r2SCAN + T-matrix and Boltzmann transport run on β-Si3N4, Ga_Si center, neutral, 1 unpaired electron, 1e20 defects/cm³, averaged over directions (remark: this method missed its lab check; leaves out scattering by the defect's spin or reorientation; may not be converged in the phonon mesh; this method makes the pure crystal's conductivity far too high; sensitive to a small gap between the defect's levels) finished: lattice thermal conductivity (LTC) at T = 200 K = 116 W m⁻¹ K⁻¹, lattice thermal conductivity (LTC) at T = 400 K = 64.0 W m⁻¹ K⁻¹, lattice thermal conductivity (LTC) at T = 600 K = 46.4 W m⁻¹ K⁻¹
HSE06 run on HfO2/SiO2 on Si0.75Ge0.25(001) strained to Si, Si atom (bonded to 1 O at 1.65 Å, 2 Si at 2.32 to 2.35 Å and 1 Sb at 2.63 Å; bonded to the added Sb; 0.6 Å into the Si0.75Ge0.25 from the Si0.75Ge0.25/SiO2 interface at the channel's lower face) at a Si dangling bond (backed by two Ge and one Si) with Sb in place of the Si (charge 0; 0.2 Å into the Si0.75Ge0.25 from the Si0.75Ge0.25/SiO2 interface at the channel's lower face) in a stack (remark: one small model of the interface; the alloy is an ordered stand-in) finished: net charge on Si from ground-state IAO population analysis = 0.57 e
r²SCAN run on amorphous Ga-Zn oxide (Ga:Zn = 5:1), Ga atom (bonded to 4 O; to 5 O without the defect; 2.06 Å from the defect) at an O vacancy with one H 2.9 Å away (charge -1; as H on metal; the missing O was bonded to 3 Ga; the metals nearest to the vacant site are Ga at 1.5 Å, Ga at 1.6 Å, Ga at 2.1 Å, Ga at 3.1 Å and Ga at 3.5 Å) (remark: not checked against measurements; a learned potential made the glass; metals trap two of the electrons; without the cell's charged background, about 0.2 eV higher per unit of positive charge; with the core hole its sign may differ) finished: initial-state gallium 1s core-electron binding energy minus its mean value in the film without defects = 0.26 eV, change in the atom's initial-state Ga 1s binding energy on introducing the defect = -0.09 eV
r2SCAN molecular dynamics run on Cl-exchanged α-quartz SiO2(0001) (9.7 geminal silanols per nm², 6.3 OH→Cl exchanges per nm²), one impact of a neutral 50 eV Ar atom, incident along the normal, on a line that passes 1.52 Å from Cl 0.7 Å above the top and 1.33 Å from O 2.2 Å below the top, slab at 0 K (remark: not checked against measurements; one trajectory, not a mean) finished: relaxed argon depth below the host's highest atom, negative above it, for the atom that stays = 5.5 Å, distance from the Ar that stays to the nearest O atom (after relaxing) = 2.45 Å, number of ruptured slab bonds left unhealed between the remaining atoms after relaxation = 0.00
CCSD(T)//ωB97X-D3(BJ) run on reaction Nb(SiH3)Cl4(g) + e⁻ → Nb(SiH3)Cl3⁺(g) + Cl(g) + 2e⁻ (remark: not checked against measurements) finished: thermochemical reaction threshold ΔE(0 K) = 10.94 eV
rev-vdW-DF2 run on SiH3Cl* → SiH2Cl* + H* on Ni/Si-terminated NiSi(111) with 1.7 preadsorbed CH2CHCH2 per nm², 1.16 nm² cell (remark: this method missed its lab check on clean surfaces' barriers; the barrier may be too low, as DFT didn't follow the whole path; it binds differently on the clean surface; the clean surface's value is doubtful) finished: TS energy shift, covered minus clean surface, gas-referenced = -0.32 eV
r2SCAN on HSE06 geometries run on anatase TiO2, Ni_Ti center, charge +1, spin 1/2, about Cs symmetry, nucleus: O with 1 Ni at 1.84 Å and 2 Ti at 1.95 to 1.97 Å, 3.65 Å from the atom with the most spin (remark: a lower, rearranged state exists) finished: quadrupolar coupling constant χ of oxygen-17 = -6.64 MHz, net spin within the atom's Voronoi cell = -0.011 electrons
DD-RSH-CAM run on monoclinic BiSbTe3 (P2/m), Ir_Sb center, an ordered alloy finished: shortest Ir–Te separation, defect charge 0 = 2.68 Å, off-center distance of the Ir dopant, charge state 0 = 0.26 Å
ωB97M-V//ωB97X-D3(BJ) run on gas-phase oxidative addition WCp2 + HI → WHCp2I (remark: this method missed its lab check on transition metals' reaction enthalpies; strong spin-orbit coupling is left out) finished: enthalpy of reaction at 298 K = -237.3 kJ/mol, ΔG_rxn (100 °C, 1 bar) = -176.2 kJ/mol, ΔG_rxn (200 °C, 1 bar) = -159.7 kJ/mol, ΔG_rxn (300 °C, 1 bar) = -143.3 kJ/mol, ΔG_rxn (400 °C, 1 bar) = -127.0 kJ/mol
ωB97X-D3(BJ) run on gaseous RuO(CH3N(CH3)NH)F3 (remark: spin-contaminated) finished: electric dipole magnitude = 10.16 D
r2SCAN with HSE06 band edges run on InAlP2 (P-4m2), Ru on Al's site, in the growth that favours it most, with chemical potentials relative to the elements of -0.72 eV for Ru and -0.82 eV for Al (remark: not checked against measurements) finished: defect formation energy ΔH_D,q (q = +3, E_F = E_V) = 2.13 eV, defect formation energy ΔH_D,q (q = +2, E_F = E_V) = 1.58 eV, defect formation energy ΔH_D,q (q = +1, E_F = E_V) = 1.49 eV, defect formation energy ΔH_D,q (q = 0, E_F = E_V) = 2.38 eV, defect formation energy ΔH_D,q (q = -1, E_F = E_V) = 3.83 eV, defect formation energy ΔH_D,q (q = -2, E_F = E_V) = 6.00 eV
HSE06 run on HfZrO4 (Pc), Ga_Hf–V_O, on the O site with 2 Hf + 1 Zr neighbours at a mean 2.11 Å, net spin 0 μB at charge -1 and 1 μB at charge -2 finished: (−/2−) thermodynamic transition level above the valence band edge = 5.12 eV, (−/2−) thermodynamic transition level below the conduction band edge = 0.50 eV
r2SCAN+rVV10 run on Ba-doped antipolar orthorhombic Pbca Hf0.5Zr0.5O2 with 6.25% Ba on the cation sites and 3.12% charge-compensating O vacancies on the O sites, clamped to the polar phase's (111) plane at 0% biaxial strain, in its own lowest orientation, one quasi-random Hf15Zr15Ba2O62 cell finished: mean atomic charge of Ba from Bader analysis = 1.54 e, mean atomic charge of Hf from Bader analysis = 2.72 e, mean atomic charge of Zr from Bader analysis = 2.68 e, mean atomic charge of O from Bader analysis = -1.35 e
ωB97X-D3(BJ) run on gaseous Mo(C2H5)(EtCp)2I finished: electric dipole magnitude = 6.27 D
PBEsol run on monoclinic (P21/c) ZrO2 with Lu on 6.25% of the cation sites and compensating vacancies on 1.56% of the O sites, clamped to the polar phase's (111) plane at +2% biaxial strain, in its own lowest orientation, one quasi-random Zr30Lu2O63 cell (remark: not checked against measurements) finished: total energy difference with respect to the Pca2_1 ferroelectric film = -14.7 meV per formula unit
PBEsol on HSE06 geometries run on monoclinic HfO2, Ba_Hf–W_Hf, charge +1, spin 1/2, about C1 symmetry, nucleus: O with 3 Hf at 2.01 to 2.88 Å, 1 O at 2.03 Å and 1 Ba at 2.45 Å, 2.03 Å from the atom with the most spin (remark: a lower, rearranged state exists) finished: ¹⁷O isotropic hyperfine coupling constant = -46.9 MHz, ¹⁷O dipolar hyperfine coupling T (A∥ = a_iso + 2T) = -63.4 MHz, quadrupolar coupling constant χ of oxygen-17 = -5.18 MHz, net spin within the atom's Voronoi cell = 0.389 electrons
r2SCAN+rVV10 run on rocksalt-structured GaN with 4.17% of its cation sites taken by Ca and 4.17% by Ge, stress-free, one quasi-random Ga44Ca2Ge2N48 cell (remark: the same calculation in HSE06 missed its lab check) finished: calculated E_g (counting any defect levels) = 0.91 eV
r2SCAN+rVV10 run on a 4-atom In cluster on monolayer 1T-HfS2, unreacted with the surface (remark: this method missed its lab check; a larger cell may hold a lower, longer shape) finished: ΔE(upright or heaped − flat-lying) = 0.79 eV
r²SCAN run on interphase-boundary diffusion of Si along coincidence-matched Rh(111)/O-terminated α-quartz SiO2(0001), matched at 13:4 surface cells, rotated by 13.9°, SiO2 strained by -1.5% and -1.5% (remark: this method missed its lab check; an idealized interface) finished: Si–V pair migration energy along [-101] (Rh sites) = 1.74 eV, Si–V pair migration energy along [1-21] (Rh sites) = 1.74 eV
r2SCAN on r2SCAN+rVV10 geometries run on fluorinated hexagonal (wurtzite) ZnO(10-10) with a surface F density of 11.9 nm⁻², surface Zn atom (bonded to 3 F and O, and to Cl of the adsorbate; 1.4 Å below the adsorbate-free surface's top heavy atom) beside intact adsorbed HfCl4, coverage 0.75 per nm² (remark: the surface is metastable, as it has a lower form; at best metastable, as a reacted form is lower; a bond of the surface opens) finished: Bader charge on Zn in the ground state = 1.44 e, Bader charge on Zn in the core-hole state, including the charge of the hole = 2.04 e
HSE06 on r2SCAN geometries run on SiC (P63mc), Sn on Si's site at the Si core of the Frank partial of vacancy type, 4H polytype, Burgers vector 1/4[0001], line along ⟨11-20⟩, fault plane (0001), lowest core structure found, one defect per 12.3 Å of line (remark: the same calculation in r2SCAN missed its lab check in Si) finished: defect–dislocation binding energy for q = 0, positive for attraction = 1.36 eV
r²SCAN run on fcc Ir Σ3(112)[1-10] symmetric tilt GB with Co solute, substituting for Ir, 1.38 solute atoms per nm² finished: shortest cobalt-iridium distance = 2.66 Å, net Bader charge of the Co solute atom = 0.60 e, GB expansion along the plane normal, referenced to the clean GB = -0.02 Å, Co dopant magnetic moment = 1.96 μB
HSE06 run on alpha-Al2O3 (R-3c), Hf_Al–Hf_Al, in its lowest form at each charge (remark: the supercell may bias an open shell's anisotropy; not checked against measurements) finished: formation energy shift per percent of tensile biaxial (001) strain, q = -1, at E_F = E_V = -670 meV/%, strain derivative of the defect formation energy for uniaxial stress along [100] (tensile strain positive), charge state -1, E_F at the VBM, minimum over defect orientations = -271 meV/%, strain coefficient of the formation energy (tension positive) for uniaxial loading along [100] with free lateral relaxation, most positive over orientations, charge -1, Fermi level at E_V = -215 meV/%
r2SCAN+rVV10 run on ZnTe (F-43m), Pb on Zn's site finished: net atomic charge of Pb from Bader analysis, defect charge state +2 = 0.65 e, net atomic charge of Pb from Bader analysis, defect charge state +1 = 0.65 e, net atomic charge of Pb from Bader analysis, defect charge state 0 = 0.66 e
r2SCAN+rVV10 run on clean p(2×2)-reconstructed Si(100) surface with asymmetric dimers, band of the bend of CH bonded to two C and Hf (mixed with the C-C stretch of CH bonded to two C and Hf; the 4th highest in wavenumber of 6 such; 2 modes per cell) at the reacting site after the step HfCp(NMe2)3 → Hf(C5H5)(NMe2)2* + NMe2*, 1.2 nm² cell (remark: the product may have lower forms) finished: lower end of the band's harmonic frequency range = 1028 cm⁻¹, harmonic vibrational frequency of the band's highest mode = 1035 cm⁻¹
r2SCAN+rVV10 run on rock-salt SrO with 2 Be for Sr in 16 formula units, one quasi-random cell, stress-free, space group P-1 (remark: not checked against measurements) finished: O weight at the valence band maximum (VBM) = 0.91, Sr weight at the valence band maximum (VBM) = 0.09, normalised weight w_Sr at the conduction band edge = 0.92, normalised weight w_O at the conduction band edge = 0.08
HSE06 run on bixbyite Y2O3, Co_Y center, on the Y site with 6 O neighbours at a mean 2.28 Å, net spin 5 μB at charge +3 and 6 μB at charge +2 (remark: the same atoms are lower as another defect; may be a broken-symmetry spin state; the spin is unsure; from an extrapolated curve; such values missed their lab check) finished: structural relaxation energy of the q = +3 state from the atomic positions of the q = +2 state = 1.15 eV, Huang–Rhys S of the final charge state +3 after a vertical transition at the geometry of charge state +2 = 32
HSE06 at r2SCAN's lattice run on rhombohedral perovskite LaAlO3, N_O–N_O, charge +2, C1 symmetry finished: bond length r(N–N) in the defect center = 1.270 Å
PBE0-D3(BJ)//ωB97X-D3(BJ) run on the gas-phase reaction Mo(cyclo[CH2CHCHCHCHCHCH])(CO)2 + Si(OH)(CH3)(OSiH3)2 → MoH(cyclo[CH2CHCHCHCHCHCH])(OSi(CH3)(OSiH3)2)(CO)2, second reactant: a molecular model of a silanol beside a methyl; surface modeled: a low-k organosilicate (remark: not checked against measurements; the path may end in a higher isomer of the product) finished: enthalpy of reaction at 298 K = -67.1 kJ/mol
HSE06 on r2SCAN geometries run on amorphous indium-gallium oxide (1:1 In:Ga), In atom (neighbours O at 2.14, 2.14, 2.15, 2.15 and 2.19 Å; nearest metal Ga at 3.02 Å; 7.16 Å from the defect) at an O vacancy holding one H (charge 0; as H on metal; the missing O was bonded to 1 In and 2 Ga; nearest metals Ga at 1.8 Å, In at 2.1 Å, Ga at 2.8 Å, In at 3.5 Å and Ga at 3.7 Å) (remark: a learned potential made the glass; it may ionize in a larger cell; this form is never the stable one in HSE06) finished: atomic s spin population ρ_s in the PAW sphere = 0.003 electrons, p spin population ρ_p inside the atom's PAW sphere = 0.001 electrons, local d spin magnetization in the PAW sphere = 0.000 electrons
HSE06 ΔSCF on r2SCAN+rVV10 geometries run on pristine GaN (10-10) facet, surface Ga atom (bonded to 3 N, and to Cl of the adsorbate; level with the adsorbate-free surface's top heavy atom) beside reacted AlCl3 (split into AlCl2 (on Ga and N) and Cl (on Ga)), coverage 1.01 per nm² (remark: its lab check passed, but had no case like this; its calibration, in a metal, may not carry over; other products may be lower) finished: binding energy E_b of the gallium 2p3/2 level with respect to the vacuum level of the surface without adsorbates (calibrated to one measured line) = 1122.12 eV
HISS + one-dimensional multiphonon theory with HSE06 coupling run on tetragonal SrTiO3 (I4/mcm), vacancy of Ti, net spin 1 μB at charge -3 and 0 μB at charge -4 (remark: one charge is never the lowest (negative U); depends on the cell's size; may include a distortion of the host itself; such values missed their lab check badly, and real capture can be far faster) finished: σ_n (direct multiphonon, 300 K, q = -3) = 1.3e-18 cm²